First-principles data

formula; space group; system; theory; remark; result
orthorhombic Pt5NiGe3; #38; (0 1 0) surface plane, 17.3 Å film; PBEsol; -; density of states N(E) averaged over approximately E_F ± 0.2 eV 0.290 states/eV per atom
tetragonal CdSiP2 (cadmium silicon diphosphide); #122; -; r2SCAN; -; V/N 21.2 Å3/atom
hexagonal TaCo6Si6; #191; (10-11) surface plane, 3.6 Å film; r2SCAN+rVV10; -; density of states N(E) averaged over approximately E_F ± 0.2 eV 1.004 states/eV per atom
trigonal SrCaS2O8; #164; N_{O} (1-fold site), 1 in 24; HSE06; doubtful: it includes the strain energy of another functional's geometry; substitutional energy 5.37 eV
tetragonal SrLa4; #139; -; rMS-RPBEl; -; density of states N(E) averaged over approximately E_F ± 0.4 eV 1.456 states/eV per atom
trigonal Mg2ZrPt3; #164; Cd_{Mg} (site 3 of 3), 1 in 12; r2SCAN; -; density of states N(E) averaged over approximately E_F ± 0.4 eV 0.459 states/eV per atom
orthorhombic Zr2AuC; #63; (1 0 0) surface plane, 8.1 Å film; r2SCAN; -; workfunction 3.46 eV
chalcopyrite copper gallium selenide; #122; Al_{Ga}, 1 in 8; PBEsol; -; substitutional energy -0.57 eV